DFT results

GGA-PBEsol gives TiSiC2 [P63mc] (remark: doubtful) a mean electronic relative permittivity of 15.02 and a long-wavelength refractive index (mean over directions) of 3.876.